DFT (r2SCAN) predicts that cubic BaSrZrTiO6 (F-43m, no. 216) (+1% (001) biaxial strain) has an energy relative to the unstrained cell of 2.746 meV/atom and a mean in-plane stress, positive in tension of 3.504 GPa.